the gas-phase dissociative electron attachment e⁻ + Si(CF3)2 → Si(CF3) + CF3⁻
functional: B2GP-PLYP-D3(BJ)//ωB97X-D3(BJ)
remark: not checked against measurements
thermodynamic threshold energy at 0 K: 1.21 eV

polar orthorhombic (Pca21) ZrO2 with Be on 9.38% of the cation sites and compensating vacancies on 4.69% of the O sites, stress-free, one quasi-random Zr29Be3O61 cell, single domain, axis 1 the long one and 3 along the polarization as counted from fluorite
functional: r2SCAN+rVV10
remark: not checked against measurements; a more distorted form of the stress-free polar phase is lower
elastic tensor component C11: 330 GPa
elastic tensor component C22: 345 GPa
elastic tensor component C33: 344 GPa
elastic tensor component C23: 116 GPa
elastic tensor component C13: 116 GPa
elastic tensor component C12: 134 GPa

Σ27 (115)[1-10] symmetric tilt grain boundary in CsCl-type IrAl
functional: r2SCAN
nearest-neighbour Al–Al spacing (minimum): 2.58 Å
shortest Al-Ir contact: 2.41 Å
nearest-neighbour Ir–Ir spacing (minimum): 2.71 Å

gas-phase reaction MoCl5(OMe2) → MoCl5 + Me2O
functional: a collision-limit estimate on PBE0-D3(BJ)
remark: not checked against measurements; at the collision or kT/h limit
common logarithm of an upper bound on the high-pressure-limit rate constant in s⁻¹ at 400 °C: 13.1